Q: What does r²SCANh give for rock-salt AgBr in Fm-3m?
A: The bulk modulus is 44 GPa.
Experimentally, AgBr (Fm-3m) has a bulk modulus of 40.5 GPa (rock salt, single crystal, 300 K, adiabatic, from single-crystal elastic constants, ultrasonic pulse).